{"compound": "CuPuBr₅", "space_group": "C2/c", "method": "r²SCAN+U+rVV10", "mean Bader effective charge QB of Cu [e]": 0.60, "mean Bader effective charge QB of Pu [e]": 2.04, "mean Bader effective charge QB of Br [e]": -0.53}
{"compound": "Y5P4Se", "space_group": "Immm", "method": "r2SCAN", "mean Bader effective charge QB of Y [e]": 1.84, "mean Bader effective charge QB of P [e]": -1.93, "mean Bader effective charge QB of Se [e]": -1.47}
{"compound": "Ca3SnN", "space_group": "Pm-3m", "method": "r2SCAN", "mean Bader effective charge QB of Ca [e]": 1.37, "mean Bader effective charge QB of Sn [e]": -2.09, "mean Bader effective charge QB of N [e]": -2.01}
{"compound": "Ca5Ag4", "space_group": "C2/m", "method": "r2SCAN", "mean Bader effective charge QB of Ca [e]": 1.29, "mean Bader effective charge QB of Ag [e]": -1.62}
{"compound": "BaMg₆Si₂", "space_group": "P4/mmm", "method": "r2SCAN", "mean Bader effective charge QB of Ba [e]": 1.17, "mean Bader effective charge QB of Mg [e]": 0.56, "mean Bader effective charge QB of Si [e]": -2.27}
{"compound": "Cs₂LiGaBi₂", "space_group": "Ibam", "method": "r²SCAN+rVV10", "mean Bader effective charge QB of Cs [e]": 0.66, "mean Bader effective charge QB of Li [e]": 0.87, "mean Bader effective charge QB of Ga [e]": 0.22, "mean Bader effective charge QB of Bi [e]": -1.21}
{"compound": "Ba8ZnSn2", "space_group": "C2/m", "method": "r2SCAN", "mean Bader effective charge QB of Ba [e]": 0.82, "mean Bader effective charge QB of Zn [e]": -2.08, "mean Bader effective charge QB of Sn [e]": -2.24}
{"compound": "YSbO₂S", "space_group": "P2₁/m", "method": "r2SCAN", "mean Bader effective charge QB of Y [e]": 2.16, "mean Bader effective charge QB of Sb [e]": 1.89, "mean Bader effective charge QB of O [e]": -1.36, "mean Bader effective charge QB of S [e]": -1.33}